{"compound": "orthorhombic NiAg4", "space_group": "Immm", "method": "DFT-PBEsol", "Debye temperature ΘD from the average sound velocity [K]": 249.7}
{"compound": "orthorhombic Al7GaP2As6", "space_group": "Pmm2", "method": "GFN1-xTB (tight binding)", "Debye temperature ΘD from the average sound velocity [K]": 345.7}
{"compound": "orthorhombic La2HfSn2", "space_group": "Immm", "method": "DFT-PBEsol", "Debye temperature ΘD from the average sound velocity [K]": 236.7}
{"compound": "cubic VO2", "space_group": "Fm-3m", "system": "lattice parameters set to WO2 values", "method": "DFT-r2SCAN", "Debye temperature ΘD from the average sound velocity [K]": 638.9, "experiment": "unstrained VO2 (P21/c): Debye temperature 750 K"}
{"compound": "orthorhombic Rh4AgCu", "space_group": "Amm2", "method": "DFT-PBEsol", "Debye temperature ΘD from the average sound velocity [K]": 344.3}
{"compound": "triclinic Zn3PbHg2S6", "space_group": "P1", "system": "lattice parameters set to Zn3CdHg2S6 values", "method": "DFT-HSE06", "Debye temperature ΘD from the average sound velocity [K]": 177.9}
{"compound": "orthorhombic PtSi2", "space_group": "Pnnm", "method": "DFT-PBEsol", "Debye temperature ΘD from the average sound velocity [K]": 377.8}
{"compound": "hexagonal MoRuSi", "space_group": "P-6m2", "method": "DFT-r2SCAN", "Debye temperature ΘD from the average sound velocity [K]": 451.3}
{"compound": "monoclinic Na2HgSnSSe3", "space_group": "Cm", "method": "DFT-PBEsol", "Debye temperature ΘD from the average sound velocity [K]": 141.6}
{"compound": "Ba4MgZn3Ge4", "space_group": "Imm2", "method": "DFT-PBEsol", "Debye temperature ΘD from the average sound velocity [K]": 251.2}
{"compound": "cubic Ti3Ru", "space_group": "Fm-3m", "method": "PET-OMat-S (machine-learned potential)", "Debye temperature ΘD from the average sound velocity [K]": 272.5}
{"compound": "monoclinic PdSi", "space_group": "C2/m", "method": "DFT-PBEsol", "Debye temperature ΘD from the average sound velocity [K]": 344.0}
{"compound": "orthorhombic ZrCoNi", "space_group": "Cmcm", "system": "lattice parameters set to TaCoNi values", "method": "DFT-HSE06", "Debye temperature ΘD from the average sound velocity [K]": 402.0}
{"compound": "tetragonal Ru4ZnGa5", "space_group": "P4/mmm", "method": "DFT-r2SCAN", "remark": "doubtful", "Debye temperature ΘD from the average sound velocity [K]": 391.2}
{"compound": "zinc-blende SrO", "method": "rigid-ion Morse (force field)", "Debye temperature ΘD from the average sound velocity [K]": 142.2, "experiment": "SrO (rock salt, Fm-3m): Debye temperature 446 K (calorimetric, from very high temperature heat capacity)"}
{"compound": "orthorhombic LaScO3", "space_group": "Imma", "system": "lattice parameters set to LaYO3 values", "method": "DFT-r2SCAN", "Debye temperature ΘD from the average sound velocity [K]": 353.2}